DFT results

Li2CdMn3O8 [R-3m] by r²SCAN → maximum atom-resolved spin moment 2.584 Bohr magnetons
Li2BiAsF12 [P-1, no. 2] by SevenNet-l3i5 (machine-learned potential) → lowest zone-center optical phonon frequency (negative if imaginary) 53.17 cm-1